{"formula": "trigonal Zn6IrZr2", "sg": "P-3m1", "xc": "r2SCAN", "interband ε2 (3 eV)": 16, "interband ε2 (5 eV)": 8.8}
{"formula": "monoclinic RuYSi2", "sg": "P21/m", "xc": "r2SCAN", "electrons per atom (filled shells, Y 4d)": 2.1, "band centre from the Fermi level (filled shells, Y 4d) [eV]": -2.62, "electrons per atom (filled shells, Ru 4d)": 7.6, "band centre from the Fermi level (filled shells, Ru 4d) [eV]": -2.94, "electrons per atom (filled shells, Si 3p)": 2.8, "band centre from the Fermi level (filled shells, Si 3p) [eV]": -3.82}